DFT results

* PdFe2 in I4/mmm: MACE-MPA-0 (machine-learned potential) bulk modulus 144 GPa